| compound | symmetry | theory | n-type Fermi-level limit below EC [eV] | p-type Fermi-level pinning energy above the valence-band maximum [eV] |
|---|---|---|---|---|
| Na2O | Fm-3m | the study of doping limits (r²SCAN, against HSE06's band edges) | -0.47 | 0.05 |